DFT results

r²SCAN ΔSCF on r²SCAN+rVV10 geometries run on Co(0001) (clean surface), surface Co atom (bonded to 9 Co, and to S of the adsorbate; 0.1 Å above the adsorbate-free surface's top heavy atom; one of 2 alike) beside intact adsorbed H2S, surface concentration Γ = 1.19 nm⁻² (remark: its calibration, in a metal, may not carry over; at best metastable, as a reacted form is lower; about the mean of a spin-split line) finished: Co 2p3/2 binding energy (referenced to the Fermi level, calibrated to one measured line) = 778.32 eV